DFT results

r2SCAN gives CaAs2(301) surface (I4122, #98) (remark: perhaps lowered by a distortion) a surface formation energy of 0.34 J/m^2.
r2SCAN predicts that BaSrBiSbO6(10-11) surface (R3, #146) (remark: perhaps lowered by a distortion) has a surface formation energy of 0.79 J/m^2.
r²SCAN+U predicts that terbium orthoferrite(11-20) surface (R-3, #148) has a surface formation energy of 1.09 J/m^2.
r²SCAN+rVV10 predicts that the (001) surface of Cs2TeS2 (Cmc21) has a surface formation energy of 0.28 J/m^2.
r2SCAN gives CsBaNbS4(011) surface (P21/m, #11) a surface formation energy of 0.18 J/m^2.
r2SCAN gives ErFe2Al(001) surface (Pmma, #51) a surface formation energy of 1.17 J/m^2.
r²SCAN+rVV10 predicts that Sc2NiAs(012) surface (P21/m, #11) has a surface formation energy of 1.36 J/m^2.
r2SCAN predicts that η-AuSn4(010) surface (Ccce, #68) has a surface formation energy of 0.42 J/m^2.
r2SCAN predicts that ScPdSi(210) surface (Pnma, #62) has a surface formation energy of 1.57 J/m^2.
PBEsol predicts that the (211) surface of La3TiO (Pm-3m) has a surface formation energy of 1.11 J/m^2.
r2SCAN predicts that half-Heusler ScPtSb(331) surface (remark: may be polar) has a surface formation energy of 1.49 J/m^2.
r2SCAN gives CoAl6(201) surface (Cmcm, #63) (non-spin-polarized) a surface formation energy of 1.08 J/m^2.
r2SCAN gives Zn2InSbO6(01-15) surface (R3, #146) a surface formation energy of 1.49 J/m^2.
r2SCAN predicts that Ni7Zn2Ga3(110) surface (Fmmm, #69) (non-spin-polarized) has a surface formation energy of 1.58 J/m^2.
r2SCAN predicts that NbPdSi(112) surface (Pnma, #62) has a surface formation energy of 2.07 J/m^2.
r2SCAN gives Rh2FeAl(110) surface (Fm-3m, #225) a surface formation energy of 2.08 J/m^2.
r2SCAN gives the (102) surface of Ti3O5 (C2/m) a surface formation energy of 0.93 J/m^2.
r²SCAN+rVV10 predicts that Cd2MnTe3(11-20) surface (P3m1, #156) has a surface formation energy of 0.41 J/m^2.
r²SCAN+rVV10 predicts that the (211) surface of inverse spinel Zn2SnO4 (Imma) has a surface formation energy of 1.45 J/m^2.
r²SCAN+U+rVV10 predicts that PbMn2Cl6(21-31) surface (P-31m, #162) has a surface formation energy of 0.37 J/m^2.
r2SCAN gives the (310) surface of Ta3O7F (Cmmm) a surface formation energy of 0.84 J/m^2.
r2SCAN predicts that the (11-2) surface of HfTeO5 (C2/c) has a surface formation energy of 0.96 J/m^2.
r2SCAN gives monocalcium silicate-walstromite(001) surface a surface formation energy of 0.50 J/m^2.
PBEsol gives B20 rhodium monosilicide(210) surface (P213, #198) a surface formation energy of 1.89 J/m^2.
r2SCAN gives SrLa2Ga6(11-21) surface (P6/mmm, #191) a surface formation energy of 0.92 J/m^2.
r²SCAN+U predicts that perovskite scandium chromite(021) surface has a surface formation energy of 1.91 J/m^2.
r²SCAN+rVV10 gives Pb2PoTe(10-17) surface (R-3m, #166) a surface formation energy of 0.41 J/m^2.
r²SCAN+rVV10 gives the (111) surface of LiBa2In7 (P-4m2) a surface formation energy of 0.77 J/m^2.
r²SCAN+rVV10 predicts that the (301) surface plane of downeyite (selenium(IV) oxide) has a surface formation energy of 0.43 J/m^2.
r2SCAN gives scandium digermanide(151) surface (Cmcm, #63) a surface formation energy of 1.13 J/m^2.
r2SCAN gives CaPd3O4(110) surface (Pm-3n, #223) a surface formation energy of 1.78 J/m^2.
r2SCAN predicts that the (11-20) surface of FeCo4Ga (P3m1) has a surface formation energy of 2.17 J/m^2.